Calculated properties

## CoGa2Br6Cl2 in C2/m, No. 12
r2SCAN+U+rVV10 results
hole eff. mass (2° from [10−1]): 2.0 m_0
b-axis hole effective mass: 3.6 m_0
mh* (24° from c*): 7.3 m_0

## NiCu6Zn5 in Immm, No. 71
DFT (r2SCAN) results
ΔHf: -0.09 eV atom⁻¹

## Ti6Sn2As in P-62m, No. 189
DFT (r2SCAN) results
mean Bader atomic volume of titanium: 13.1 Å3
mean Bader atomic volume of tin: 29.4 Å3
mean Bader atomic volume of arsenic: 23.8 Å3

## Y3RhPt2In2Sn in Amm2, No. 38
DFT (r2SCAN) results
avg. Bader charge (Y): 1.73 e
avg. Bader charge (Rh): -1.27 e
avg. Bader charge (Pt): -1.88 e
avg. Bader charge (In): -0.03 e
avg. Bader charge (Sn): -0.10 e